Simulation summary

The (110) surface of Pt₃Ni₂Au (P4/mmm) (7.7 Å thick film) was studied in DFT (PBEsol), where its total magnetic moment per atom equals 0.37 μB/atom.
Within HSE06 hybrid DFT, the (0001) surface of Ti6Bi2N (P-3m1) (14.4 Å film) is found to have a workfunction of 3.96 eV.
Within DFT (PBEsol), the (100) surface of Au₄Cu (I4/m) (6.4 Å thick film) is found to have a workfunction of 4.97 eV.
The (11-20) surface of Nb3WC4 (R-3m) (6.3 Å film) was studied in r2SCAN+SOC (remark: doubtful: it includes the strain energy of another functional's geometry), where its surface energy equals 2.93 J/m^2.